La4SnSe3 (I4/mmm) / PBEsol / heat of formation -1.72 eV atom⁻¹
MgS₂ (Pa-3) / TPSS (remark: doubtful: it includes the strain energy of another functional's geometry) / heat of formation -1.03 eV atom⁻¹
Hf₂RuAu₆ (C2/m) / r2SCAN / heat of formation -0.40 eV atom⁻¹
TaSn₃S₈ (C2/m), freestanding sheet, 1 layer / r2SCAN (remark: doubtful: it includes the strain energy of another functional's geometry) / heat of formation -0.65 eV atom⁻¹
Rb₄IBr₃F₄ (Amm2) / PBEsol / heat of formation -1.90 eV atom⁻¹
Cs₂KRhCl₆ (Fm-3m) / PBEsol / heat of formation -1.55 eV atom⁻¹
VSiGe (P3₁12) / r2SCAN / heat of formation -0.26 eV atom⁻¹
Bi₂PbSnO₆ (R3) / vdW-DF / heat of formation -1.31 eV atom⁻¹
Ag3AuAl2 (Amm2) / MACE-MPA-0 (machine-learned potential) / heat of formation -0.15 eV atom⁻¹
La3YPtCu3 (Pmm2) / r2SCAN+rVV10 / heat of formation -0.43 eV atom⁻¹
Li₂IrI₂Br₄ (C2/m) / r2SCAN+D3(BJ) / heat of formation -1.05 eV atom⁻¹
HfW₃Mo₄N₈ (Pm) / PBEsol / heat of formation -0.64 eV atom⁻¹